Calculated properties

PBEsol on rescaled r2SCAN geometries (VASP) gives Ru_Sc at the (111) APB in Al3Sc (No. 221) (with a shift of 1/2[1-10], relative to its site in the bulk) (remark: not checked against measurements; the reference site may not be converged; a lower structure may be missing) a relative energy of the site adjacent to 11 Al and 1 Sc atoms at a distance of 1.2 Å from the middle of the fault of -0.922 eV and a site energy ΔE for 12-fold Al coordination, 3.5 Å from the central plane of the planar defect of -0.142 eV.

PBEsol on rescaled r2SCAN geometries (VASP) predicts that Hf on Si's site at the I3 (T2) stacking fault on (0001) in Si (P63/mmc) (charge 0, relative to its site in the bulk) (remark: not checked against measurements; a lower structure may be missing) has an E_seg (hexagonal stacking, 1.2 Å from the fault midplane) of 0.626 eV and an E_seg (cubic stacking, 2.0 Å from the fault midplane) of -0.034 eV.

RPBE on rescaled r2SCAN geometries (VASP) predicts that calcium on a gold site at a coherent twin boundary (CTB) on (111) in Au (No. 225) (relative to its site in the bulk) (remark: not checked against measurements) has an E_seg (hexagonal stacking, 0.0 Å from the fault midplane) of -0.026 eV and an E_seg (cubic stacking, 2.4 Å from the fault midplane) of -0.023 eV.

PBEsol on rescaled r2SCAN geometries (VASP) predicts that gold on a silver site at a coherent twin boundary (CTB) on (111) in Ag (No. 225) (relative to its site in the bulk) (remark: not checked against measurements) has an E_seg (hexagonal stacking, 0.0 Å from the fault midplane) of 0.004 eV and an E_seg (cubic stacking, 2.4 Å from the fault midplane) of 0.001 eV.

r2SCAN (VASP) gives interstitial Cu atom at a coherent twin interface on the (111) plane of GaP (No. 216) (a rotation twin, charge +1, relative to its lowest site in the bulk on the polar fault's lower-energy side) (remark: not checked against measurements; uncertain by about 0.005 eV from the potential step across the fault) a relative energy of the site adjacent to 3 P and 3 Ga atoms at a distance of 0.0 Å from the middle of the fault of 0.158 eV, a relative defect energy ΔE at a site with 3 phosphorus and 3 gallium neighbours, 1.2 Å from the fault mid-plane on the cation-face side of 0.058 eV, a relative defect energy ΔE at a site with 4 gallium and 6 phosphorus neighbours, 2.8 Å from the fault mid-plane on the cation-face side of 0.464 eV, a relative energy of the site coordinated by 4 P, 2.8 Å from the fault centre towards the anion-terminated face of -0.017 eV, a site energy at 3.6 Å from the fault center toward the cation face, next to 4 P of -0.013 eV and a site energy at 3.6 Å from the fault center toward the anion face, next to 4 Ga and 6 P of 0.471 eV.

r2SCAN (VASP) gives O on C's site at the single Shockley stacking fault (3,1) on (0001) in SiC (P63mc) (4H polytype, Zhdanov numbers counted towards the Si face, charge 0, relative to its cubic site in the bulk) (remark: not checked against measurements; a lower structure may be missing) a site energy ΔE in a cubic stacking environment, 0.9 Å from the centre of the planar defect towards the cation-terminated face of -0.019 eV, a relative energy of the site in a cubic-stacked layer 1.6 Å from the fault centre towards the anion-terminated face of -0.136 eV, an E_site at d = 3.5 Å from the fault center (cation-face side, hexagonal layer) of 0.113 eV, a relative energy of the site in a hexagonally stacked layer 4.1 Å from the fault centre towards the anion-terminated face of 0.081 eV and a relative energy of the site in a hexagonally stacked layer 14.2 Å from the fault centre towards the anion-terminated face of 0.145 eV.